Simulation summary

Compound & Symmetry & System & Method & Remark & Result \\
\hline
pristine TiN(100) against an amorphous Al$_2$O$_3$ surface carrying 7.2 OH groups per nm² & - & initial uptake of bis(tert-butylimido)bis(dimethylamido)molybdenum after the inhibitor aniline (100 Pa; a layer with a one-molecule gap in each cell wherever it stays), precursor at 10 Pa & transition-state theory on optB88-vdW//r2SCAN+rVV10 (no better than guessing on published processes) & r2SCAN+rVV10 missed its lab check on sticking probabilities; first steps on ideal surfaces, not a film's selectivity; one patch of a glass that a learned potential made; the slab has a lower form; this approach missed its lab check on selectivity; uptake on TiN(100) is rough & log10 of the uptake rate on TiN(100) over that on Al2O3 (150 °C) -22.9 \\
BCl$_3$ on a GaN(0001) slab with NH$_2$ on three out of four top Ga atoms and NH$_3$ on the others & - & coverage 0.95 per nm², intact & RPBE-D3//r2SCAN+rVV10 & not checked against measurements; the slab has an unscreened polarization field & adsorption energy (negative if bound) -0.84 eV \\
hafnium dioxide & P2$_1$/c & baddeleyite structure, axes a < b < c, β = 100°, in compression along [010], other stresses relaxed & HSE06 on r2SCAN geometries & past the first instability in r2SCAN; on a coarse k-mesh that may miss the band edges & band gap (at r2SCAN's highest stress) 5.89 eV \\
clean GaAs(001)-c(4×4)β & - & reaction AsH3(g) → AsH2* + H* (dissociative adsorption) at the two atoms of one dimer (bare As and bare As), the dimer is the middle one of its block, 1.28 nm² cell & HSE06-D3(BJ)//r2SCAN+rVV10 & not checked against measurements & adsorption energy before reaction (negative if bound) -0.43 eV \\
Ir–I bond breaking in IrI* to yield Ir* and I* on Si-terminated IrSi(011) (crystal axes b < a < c) & - & - & RPBE//rev-vdW-DF2 & this method puts whole depositions too far uphill & reaction energy (each species adsorbed separately) 0.41 eV \\
O vacancy in the near-interface region of amorphous Al$_2$O$_3$ on (001)-oriented bixbyite In$_2$O$_3$ & - & 2.5 Å into the bixbyite In2O3 from interface 2, total charge 0, reaction: the O vacancy + H2 → 2 H on its cations & RPBE & one path at one site in one model; not checked against measurements & energy of the initial state relative to the neutral site alone and H2 in the gas 1.51 eV; energy of the transition state relative to the neutral site alone and H2 in the gas 2.01 eV; energy of the final state relative to the neutral site alone and H2 in the gas 0.96 eV \\
gaseous WO2I & - & name: iododioxotungsten & CCSD(T)//ωB97X-D3(BJ) & not checked against measurements & vertical ionization energy 9.40 eV; adiabatic ionization energy 9.01 eV; adiabatic electron affinity 2.62 eV \\
single iridium atom on the (110) face of rhodium & - & - & r2SCAN+rVV10 & this method missed its lab check on metal adatoms; functionals disagree on its spin; the slab's magnetism may be an artefact & adsorption energy from the free atom (negative if bound) -6.373 eV \\
isolated neutral Y–Sb diatomic system & - & lowest electronic state found, relative to the separate atoms & scalar-relativistic r2SCAN & not checked against measurements & interaction energy (1.3 Å apart) 76.52 eV; interaction energy (1.4 Å apart) 52.17 eV; interaction energy (1.5 Å apart) 35.52 eV; interaction energy (1.6 Å apart) 24.18 eV; interaction energy (1.8 Å apart) 10.47 eV; interaction energy (2 Å apart) 3.271 eV \\
Al(111) (clean surface) & - & W atom (in F5W; bonded to 5 F, and to 2 Al of the surface) of reacted WF6 (split into F5W (on Al) and F (on Al)), coverage 0.91 per nm² & RPBE ΔSCF on r2SCAN+rVV10 geometries & its lab check passed, but had no case like this; its calibration, in a metal, may not carry over; other products may be lower; less sure for a transition metal in a compound & core-level W 4f7/2 binding energy (from the Fermi level, calibrated to one measured line) 32.98 eV \\
F in place of O at the 180° domain wall on (11-20) in R3c LiNbO3 & - & the Y wall, charge +1, defect at (0.875, 0.25, 0.625) of the non-polar parent's rhombohedral cell, one defect per 82 Å² of wall & LDA on r2SCAN+rVV10 geometries & not checked against measurements; uncorrected for its images' field, which can attract the wall & barrier for the wall to step through the defect (easier direction) 0.068 eV; barrier for the wall to step through the defect (harder direction) 0.084 eV; highest overall climb for the wall to pass the defect (easier direction) 0.194 eV; highest overall climb for the wall to pass the defect (harder direction) 0.231 eV \\
cyclo[C(CH$_2$CH$_2$)CHCHCHCH](ads) + O(ads) → cyclo[C(CHCH$_2$)CHCHCHCH](ads) + OH(ads) on Mo(110) & - & - & r2SCAN+rVV10//rev-vdW-DF2 & the same calculation in rev-vdW-DF2 missed its lab check & activation barrier from the separately adsorbed reactants 1.16 eV \\